Simulation summary

Formula	Symmetry	System	Functional	E_pot(t = 25.89 fs) − E_pot(perfect crystal) [eV]	E_pot(t = 38.9 fs) − E_pot(perfect crystal) [eV]	E_pot(t = 58.43 fs) − E_pot(perfect crystal) [eV]	E_pot(t = 86.86 fs) − E_pot(perfect crystal) [eV]	E_pot(t = 129.97 fs) − E_pot(perfect crystal) [eV]	E_pot(t = 196.2 fs) − E_pot(perfect crystal) [eV]
BN	No. 216	recoil event initiated on the nitrogen sublattice, PKA bonded to 4 B, 184-atom supercell, T = 0 K, recoil about 3° off [-1-1-1] and 3° from the direction to a bonded neighbor, impact parameter 0.1 Å with the B atom 1.6 Å ahead, single trajectory at a PKA energy of 97.2 eV	r²SCAN molecular dynamics	56.26	65.45	56.24	47.39	42.76	34.14